{"formula": "monoclinic As₂NaO₇Sc", "sg": "#5", "case": "neutral vacancy on the O sublattice (site 1 of 4), periodic cell with 33 atoms", "xc": "r²SCAN", "computed largest spacing between adjacent energy levels near the Fermi level [eV]": 2.888, "computed HOMO-LUMO gap [eV]": 2.888}